Simulation summary

H abstraction from HCOOH* forming COOH* and H* on Ir(111) functionalized with 3.1 acac per nm² (1.61 nm² cell, acac: acetylacetonate) was studied in rev-vdW-DF2 (remark: the layer has a lower arrangement that the search missed; counts from the reactant's rearranged layer; the top may be too high, as its layer is in a higher form than the reactant's; the search may have missed a lower arrangement of the layer), where its length of the breaking C-H bond in the transition state equals 1.32 Å, its magnitude of the imaginary vibrational wavenumber at the saddle point, slab kept rigid equals 817 cm-1, its transition-state net Bader charge of the adsorbate equals -0.48 e and its ZPE correction to the forward barrier equals -0.16 eV.
Within rev-vdW-DF2, the reaction CHC* → C2* + H* on Rh(100) is found to have a length of the breaking C-H bond in the transition state of 1.63 Å, a magnitude of the imaginary vibrational wavenumber at the saddle point, slab kept rigid of 803 cm-1, a transition-state net Bader charge of the adsorbate of -0.53 e and a ZPE correction to the forward barrier of -0.13 eV.